compound	symmetry	case	functional	remark	result
HfSn<sub>2</sub>SiO<sub>6</sub>	R3, No. 146	neutral native Sn interstitial, 40-atom cell	HSE06	doubtful	net spin moment of the cell 2 μB
Cu<sub>3</sub>N	Pm-3m, No. 221	Cr incorporated on the Cu sublattice, 1 in 24	LDA	doubtful: the moment doesn't fit the electron count, so bands are partly filled on this k-mesh	net spin moment of the cell 4.265 μB; largest spin moment on one atom 3.534 μB
Bi<sub>2</sub>PdSrO<sub>6</sub>	R3, No. 146	Cu incorporated on the Pd sublattice, 1 in 4	PBEsol	-	net spin moment of the cell 3 μB; largest spin moment on one atom 0.846 μB
CoIrTiSi	F-43m, No. 216	Mg incorporated on the Ti sublattice, 25% Mg	vdW-DF-C09	not the ground state	net spin moment of the cell 6 μB; largest spin moment on one atom 1.155 μB
TlP<sub>5</sub>	Pmc2<sub>1</sub>, No. 26	Si incorporated on the P sublattice (site 4 of 8), 1 in 20	HSE06	doubtful	net spin moment of the cell 0.000 μB; largest spin moment on one atom 0.000 μB
Na2CaGeCl6	R3	Se substituting for Cl (site 1 of 2), 1 in 24	r²SCAN+rVV10	-	net spin moment of the cell 1 μB; largest spin moment on one atom 0.262 μB
Ti<sub>2</sub>PbSrO<sub>6</sub>	P-1, No. 2	neutral Li interstitial, 40-atom cell	HSE06	doubtful	net spin moment of the cell 0.000 μB; largest spin moment on one atom 0.071 μB
Ga<sub>2</sub>Co<sub>3</sub>Y	P6/mmm, No. 191	neutral Y vacancy (18-fold site), 36-atom cell	r2SCAN	doubtful	net spin moment of the cell 21.54 μB
In3GaAl3N7	Cm	Cd substituting for In (site 1 of 3), 1 in 6	LDA	doubtful: the moment doesn't fit the electron count, so bands are partly filled on this k-mesh	net spin moment of the cell 0.536 μB; largest spin moment on one atom 0.195 μB
V<sub>2</sub>Sr<sub>3</sub>O<sub>8</sub>	R-3m, No. 166	Na incorporated on the vanadium sublattice, 1 in 4	r²SCAN+rVV10	-	net spin moment of the cell 4 μB; largest spin moment on one atom 0.962 μB
NiHg<sub>2</sub>TeO<sub>6</sub>	R-3, No. 148	neutral O vacancy, 40-atom cell	r²SCAN+rVV10	not the ground state	net spin moment of the cell 8 μB; largest spin moment on one atom 1.704 μB
La<sub>2</sub>SiO<sub>5</sub>	P2<sub>1</sub>/c, No. 14	Fe incorporated on the Si sublattice, 1 in 4	r²SCAN+rVV10	-	net spin moment of the cell 4 μB; largest spin moment on one atom 2.901 μB
YGaAl6N8	P-42m	neutral Al vacancy (site 1 of 3), 32-atom cell	mBEEF	doubtful: the cell, or its vacuum, may be too small for this result	net spin moment of the cell 1 μB; largest spin moment on one atom 0.362 μB
CuAg<sub>2</sub>NiO<sub>4</sub>	P2/m, No. 10	Pt incorporated on the Ni sublattice, 1 in 4	vdW-DF	doubtful: the smearing may have much effect on the result	net spin moment of the cell 0.009 μB; largest spin moment on one atom 0.004 μB
KP<sub>2</sub>BiSe<sub>6</sub>	P2<sub>1</sub>, No. 4	Sn incorporated on the Bi sublattice, 1 in 4	r2SCAN	-	net spin moment of the cell 1 μB; largest spin moment on one atom 0.148 μB
NaAcTe2	R-3m	neutral Ac interstitial, 28-atom cell	SCAN+rVV10	doubtful	net spin moment of the cell 0.492 μB; largest spin moment on one atom 0.040 μB
cubic AlN	F-43m, No. 216	Pd incorporated on the Al sublattice, 1 in 27	r²SCAN+rVV10	-	net spin moment of the cell 3 μB; largest spin moment on one atom 1.096 μB
VAlO<sub>4</sub>	F-43m, No. 216	Ge incorporated on the Al sublattice, 1 in 8	vdW-DF	-	net spin moment of the cell 1 μB; largest spin moment on one atom 0.208 μB
Cu<sub>3</sub>AgCo<sub>3</sub>	P6<sub>3</sub>mc, No. 186	Mn incorporated on the Cu sublattice (site 1 of 3), 5.56% Mn	TM	doubtful: differences from other cells or methods may come from unequal k-meshes, smearings or other settings	net spin moment of the cell 33.8 μB
wurtzite InP	P63mc	Ni substituting for In, 1 in 18	HSE06	doubtful	net spin moment of the cell 3 μB; largest spin moment on one atom 1.426 μB
LuF<sub>3</sub>	Pm-3m, No. 221	Hf incorporated on the Lu sublattice, 1 in 8	r²SCAN+D3(BJ)-ATM	doubtful: the moment doesn't fit the electron count, so bands are partly filled on this k-mesh	net spin moment of the cell 0.859 μB; largest spin moment on one atom 0.338 μB
MoCaSiO<sub>5</sub>	C2/c, No. 15	Bi incorporated on the Si sublattice, 1 in 4	HSE06	-	net spin moment of the cell 7 μB
TiZrGe<sub>2</sub>O<sub>8</sub>	Cmm2, No. 35	Sb incorporated on the Ge sublattice (site 1 of 2), 1 in 4	BEEF-vdW	-	net spin moment of the cell 1 μB; largest spin moment on one atom 0.405 μB
Mn<sub>2</sub>MgO<sub>4</sub>	Fddd, No. 70	Pt incorporated on the Mn sublattice, 1 in 8	PBEsol+SOC	doubtful: the moment doesn't fit the electron count, so bands are partly filled on this k-mesh	net spin moment of the cell 3.148 μB; largest spin moment on one atom 3.508 μB; largest orbital moment on one atom, in size 0.246 μB
TaLaBa<sub>2</sub>O<sub>6</sub>	R-3, No. 148	Y incorporated on the Ta sublattice, 1 in 4	PBEsol	-	net spin moment of the cell 1.99 μB; largest spin moment on one atom 0.236 μB
Sn<sub>5</sub>S<sub>6</sub>Se<sub>4</sub>	Cm, No. 8	P incorporated on the Se sublattice (site 3 of 4), 1 in 8	r²SCAN+D3(BJ)	doubtful	net spin moment of the cell 0.333 μB; largest spin moment on one atom 0.110 μB
ZnCd<sub>5</sub>STe<sub>5</sub>	P3m1, No. 156	Cu incorporated on the Cd sublattice (site 4 of 5), 1 in 15	HSEsol	doubtful	net spin moment of the cell 0.000 μB; largest spin moment on one atom 0.000 μB
ScVF6	Fm-3m	neutral V vacancy, 32-atom cell	r2SCAN	-	net spin moment of the cell 3.001 μB; largest spin moment on one atom 0.921 μB
Cu3PS4	Pmn21	I substituting for S (site 2 of 3), 1 in 16	PBEsol	doubtful: the moment doesn't fit the electron count, so bands are partly filled on this k-mesh	net spin moment of the cell 0.711 μB; largest spin moment on one atom 0.121 μB
HfZn<sub>2</sub>O<sub>4</sub>	Imma, No. 74	Sb incorporated on the Zn sublattice (4-fold site), 1 in 8	r2SCAN	-	net spin moment of the cell 0.999 μB; largest spin moment on one atom 0.316 μB
AuCs<sub>3</sub>O	P6<sub>3</sub>/mmc, No. 194	neutral O vacancy, 30-atom cell	r2SCAN	doubtful	net spin moment of the cell 0.498 μB; largest spin moment on one atom 0.008 μB
PdRb<sub>2</sub>Cl<sub>4</sub>F<sub>2</sub>	C2/m, No. 12	Ba incorporated on the Rb sublattice, 1 in 8	r2SCAN	doubtful: the moment doesn't fit the electron count, so bands are partly filled on this k-mesh	net spin moment of the cell 0.556 μB; largest spin moment on one atom 0.083 μB